Simulation summary

Compound	Space group	Method	Result
monoclinic Mg3ScRu2Ir2Zn4	Cm	r2SCAN	average nearest-neighbor distance around Mg (CN = 12) 2.808 Å; average nearest-neighbor distance around Sc (CN = 12) 2.825 Å
monoclinic MgAl2Nb6C3	Cm	r2SCAN	average nearest-neighbor distance around Mg (CN = 12) 3.030 Å; average nearest-neighbor distance around Al (CN = 12) 3.022 Å
monoclinic Mg2InRu3Co6C3	C2/m	PBEsol	average nearest-neighbor distance around Mg (CN = 12) 2.724 Å; average nearest-neighbor distance around In (CN = 12) 2.732 Å
MgZn3La4Sn4	C2/m	r2SCAN	average nearest-neighbor distance around Mg (CN = 12) 3.209 Å; average nearest-neighbor distance around Zn (CN = 12) 3.202 Å
MgRh2In	Cmcm	r2SCAN	average nearest-neighbor distance around Mg (CN = 12) 2.862 Å